{"formula": "monoclinic SnGe3STe3", "sg": "Pm, #6", "xc": "LDA", "remark": "doubtful: the gap is so narrow that the bands may be crossed or inverted", "calculated band gap [eV]": 0.1}
{"formula": "Ti2MoGa2", "sg": "P4/mbm", "case": "(101) surface, 12.1 Å film", "xc": "PBEsol", "calculated band gap [eV]": 0.0}
{"formula": "Ca3N2", "sg": "R-3c", "case": "(10-10) surface, 7.1 Å film", "xc": "TASK", "calculated band gap [eV]": 0.4, "measured": "bulk Ca3N2 (α, anti-bixbyite, Ia-3): band gap 1.55 eV"}
{"formula": "orthorhombic IrGe", "sg": "Pnma, #62", "xc": "HSE06", "calculated band gap [eV]": 0.0, "measured": "band gap 0 eV (B13, MnP type, a metal, no gap)"}
{"formula": "Mo3Ti", "case": "(010)-oriented film, approximately 9 Å thick, {110} in cubic notation, with aluminum replacing the outermost titanium", "xc": "PBEsol", "calculated band gap [eV]": 0.0}
{"formula": "trigonal La2Sr", "sg": "P-3m1, #164", "xc": "HSE12s", "calculated band gap [eV]": 0.0}
{"formula": "tetragonal PtTl2Cl4Br2", "sg": "I4/mmm, #139", "case": "(101) surface, 22.8 Å thick film", "xc": "HSE06", "calculated band gap [eV]": 2.6}
{"formula": "orthorhombic Rh2Sb", "sg": "Pnma, #62", "xc": "HSE06", "calculated band gap [eV]": 0.0}
{"formula": "orthorhombic Au4Ta2Nb3Zr", "sg": "Amm2, #38", "xc": "HSE06", "calculated band gap [eV]": 0.0}
{"formula": "trigonal BiBa9As2O3", "sg": "P-3m1, #164", "xc": "PBEsol", "calculated band gap [eV]": 0.0}
{"formula": "tetragonal Zn4CdSe4Te", "sg": "I-4m2, #119", "case": "(100) surface, 6.2 Å thick film", "xc": "HSE06", "calculated band gap [eV]": 2.3}
{"formula": "orthorhombic AlPtCa", "sg": "Pnma, #62", "case": "(100) surface, 3.5 Å thick film", "xc": "HSEsol", "calculated band gap [eV]": 0.0}